## Pca2_1 ZrO$_2$ (010) slab in vacuum (6 cation layers), polar axis c, with 2 HCl taken up on each face per 27 Å² cell
LDA on r2SCAN+rVV10 geometries results
remark: not checked against measurements; sensitive to the arrangement of H
unsigned vacuum potential jump ΔV$_{vac}$ between opposite faces: 0.00 eV

## substrate-free Hf$_{0.5}$Zr$_{0.5}$O$_2$ film 5 cation layers thick, cut parallel to the (111) plane of the monoclinic P21/c crystal, Hf and Zr in alternate planes, with 1 HCl taken up on each face per 49 Å² cell
PBEsol on r2SCAN+rVV10 geometries results
remark: not checked against measurements; sensitive to the arrangement of H
unsigned vacuum potential jump ΔV$_{vac}$ between opposite faces: 0.03 eV

## substrate-free HfO$_2$ film 8 cation layers thick, cut parallel to the (011) plane of the monoclinic P21/c crystal, with 3 NH3 taken up on each face per 37 Å² cell
LDA on r2SCAN+rVV10 geometries results
remark: not checked against measurements; sensitive to the arrangement of H
unsigned vacuum potential jump ΔV$_{vac}$ between opposite faces: 0.16 eV

## freestanding (001) film of orthorhombic TiO$_2$ (brookite, space group Pbca) with a thickness of 6 cation layers, indexed on a 9.2 × 5.4 × 5.1 Å cell, with 2 HCl taken up on each face per 50 Å² cell
PBEsol on r2SCAN+rVV10 geometries results
remark: not checked against measurements; sensitive to the arrangement of H
unsigned vacuum potential jump ΔV$_{vac}$ between opposite faces: 0.00 eV